{"compound": "amorphous SiO2 with 4.1 F per nm²", "system": "N atom (bonded to 2 C and Hf; N-C 1.45 to 1.46 Å, N-Hf 2.09 Å) of intact adsorbed HfCp(NMe2)3, coverage 0.69 per nm²", "method": "HSE06 ΔSCF on r2SCAN+rVV10 geometries", "remark": "its lab check passed, but had no case like this; one small patch, and a learned potential made the glass; the surface is metastable, as it has a lower form", "N 1s binding energy (referenced to the vacuum level of the adsorbate-free surface, calibrated to one measured line) [eV]": 403.35}
{"compound": "β-Si3N4(0001) slab terminated by 6.0 OH and 6.0 NH per square nanometer of surface", "system": "N atom (in C11H24HfN3; bonded to 2 C and Hf; N-C 1.45 Å, N-Hf 2.12 Å) of reacted HfCp(NMe2)3 (turned into C11H24HfN3 (with H from the slab, on O)), coverage 0.67 per nm²", "method": "PBEsol ΔSCF on r2SCAN+rVV10 geometries", "remark": "its lab check passed, but had no case like this; the surface is metastable, as it has a lower form; other products may be lower", "N 1s binding energy (referenced to the vacuum level of the adsorbate-free surface, calibrated to one measured line) [eV]": 402.69, "XPS chemical shift of N 1s from the substrate component [eV]": -0.23}
{"compound": "hydroxylated (-111) facet of m-HfO2 bearing 2.3 terminal and 2.3 bridging OH groups plus 2.3 adsorbed H2O per nm²", "system": "N atom (in C6H19HfN3; bonded to 2 C and Hf, and to Hf of the surface) of reacted Hf(NMe2)4 (split into C6H19HfN3 (with H from the slab, on Hf and O) and C2H7N (with H from the slab, with no bond to the surface)), coverage 0.76 per nm²", "method": "HSE06 ΔSCF on r2SCAN+rVV10 geometries", "remark": "its lab check passed, but had no case like this; other products may be lower", "N 1s binding energy (referenced to the vacuum level of the adsorbate-free surface, calibrated to one measured line) [eV]": 402.89}